The reaction GaMe3 → GaMe2* + Me* (dissociative adsorption) on bare m-ZrO2(-111) (1.33 nm² cell) was studied in rev-vdW-DF2//r²SCAN+rVV10 (remark: not checked against measurements), where its pre-reaction adsorption energy (negative = energetically favorable) equals -1.23 eV and its reaction energy relative to the separated reactants equals -0.87 eV.

Within RPBE//rev-vdW-DF2, the reaction Ir(acac)3(g) + 18 HCOOH(g) → Ir(s) + 33 CO(g) + 39/2 H2(g) + 9 H2O(g) (acac: acetylacetonate) (remark: this method missed its lab check, putting depositions too far uphill) is found to have an electronic contribution to the reaction energy of 31.04 eV, a thermodynamic driving force as ΔG of reaction at 200 °C, each gas at 1 bar of -3.88 eV, a thermodynamic driving force as ΔG of reaction at 300 °C, each gas at 1 bar of -9.91 eV and a thermodynamic driving force as ΔG of reaction at 400 °C, each gas at 1 bar of -15.95 eV.

Within r²SCAN+rVV10, the band of the symmetric Ga-N stretch of N bonded to three Ga and Hf (mixed with the skeletal bend at Ga bonded to four N; 2 modes per cell) at the reacting site after the step Hf(NMe2)4 → Hf(NMe2)3* + NMe2* on bare GaN(10-10) (1.0 nm² cell) (remark: not checked against measurements; the product may have lower forms) is found to have a per-cell infrared absorption intensity for light polarized normal to the surface of 0.9 km/mol.

Sc on Si's site at the Si core of the Frank partial of vacancy type in SiC (P6_3mc) (4H polytype, Burgers vector 1/4[0001], line along ⟨11-20⟩, fault plane (0001), lowest core structure found, one defect per 12.3 Å of line) was studied in dielectric-dependent r²SCAN hybrid on r²SCAN geometries (remark: the same calculation in r2SCAN missed its lab check in Si; the clean core has a lower form, which was corrected for), where its binding energy to the dislocation (positive = attractive) for a mid-gap Fermi level, charge state 0 at the core and -1 in the bulk equals 2.37 eV.

The Y–vacancy complex (Y_{Al}–V_{O}) in α-Al2O3 (net spin 1 μB at charge -1 and 0 μB at charge -2) was studied in DFT-HSE06 (remark: the spin is unsure), where its E(−/2−) - E_VBM equals 7.80 eV and its E_CBM - E(−/2−) equals 0.31 eV.

Within LAK on r²SCAN geometries, an O atom (neighbours Ga at 1.83 Å (which has 4 O), In at 2.07 Å (6 O), In at 2.17 Å (4 O), In at 2.37 Å (6 O); 3.84 Å from the defect) at an O vacancy holding one H (charge -1; as H on metal; the missing O was bonded to 2 In and 2 Zn; nearest metals Zn at 1.7 Å, Zn at 2.0 Å, In at 2.3 Å, In at 2.4 Å and Ga at 3.5 Å) in a-InGaZnO (In:Ga:Zn = 5:1:3) (remark: such values missed their lab check; a learned potential made the glass; it may ionize in a larger cell; metals trap two of the electrons, and in HSE06 such forms are almost never as stable as charge +1; the sign means little, as η is near 1) is found to have a ¹⁷O quadrupolar coupling constant C_Q of 2.95 MHz and a ηQ of 0.94.

Within rev-vdW-DF2//r²SCAN+rVV10, the etch step (*O)2SiF2 + HCl(g) → (*O)SiClF2 + *OH (HCl breaking the Si-O back bond; once the site has reacted with 1 HF) on α-quartz SiO2(10-10) with 7.6 vicinal silanols per nm² (1.31 nm² cell) (remark: not checked against measurements) is found to have an energy of adsorption before reaction (negative = favourable) of -0.40 eV, a reaction energy from separated reactants to product of 0.28 eV and an energy change on forming the product from the separated reactants at the most favourable site identified of -0.06 eV.

An ordered monolayer of the aminosilane C8H21NSi (O-H* + R-SiMe2(NMe2) → O-SiMe2R* + HNMe2, R = butyl) on hydroxylated m-HfO2(-111) (terminal OH: 2.3 per nm², bridging OH: 2.3 per nm²) (2.29 molecules per nm², 1 per cell) was studied in r²SCAN+rVV10 on rev-vdW-DF2 geometries (remark: this kind of calculation missed its lab check; such changes were mostly too negative), where its vacuum level shift ΔE_vac on coating, excluding band bending equals -0.28 eV.